Computed values

| Crystal | Symmetry | System | Functional | Remark | Result |
|---|---|---|---|---|---|
| LiNbO3 | Pm | F_O center (2-fold site), substitution level 1/18 | SevenNet-0 (machine-learned potential) | - | substitution energy E_sub -0.79 eV |
| Y5InGa2 | I4/mcm | O_i^{0} center, 32-atom supercell, elemental reference states | DFT (r2SCAN) | - | formation enthalpy -6.57 eV |
| In2GaP2Sb | I-4m2 | Cd_In center, substitution level 1/10 | MACE-MPA-0 (machine-learned potential) | - | substitution energy E_sub 0.02 eV |
| Zr2SbP | P6_3/mmc | Sc_Zr center, substitution level 1/16 | LAK | doubtful: it includes the strain energy of another functional's geometry | substitution energy E_sub -0.04 eV |